First-principles data

Measurements on HfO2 (Fm-3m) find a density of 10.3 g/cm³ (fluorite, high-temperature phase). Calculations on cubic HfO₂ with DFT-PBEsol yield a ρ of 10.88 g/cm3.
With DFT (LDA), we obtain for epsilon-H₂Ti a mean density of states in a window of roughly ±0.2 eV centred on E_F of 0.404 states/eV per atom and an avg. Fermi velocity v_F of 2.395 10⁵ m/s.
Calculations on h-BN [P63/mmc] (+2% uniaxial strain along [0001]) with GLLB-SC yield a m_e* of 0.71 m_e.
With rigid-ion Morse (force field), we obtain for BaO₆SrTi₂ [R3m, no. 160] (+1% (0001) biaxial strain) (remark: doubtful) a strain energy per atom of 2.893 meV per atom and a half-trace of the in-plane stress tensor (compression negative) of 3.632 GPa.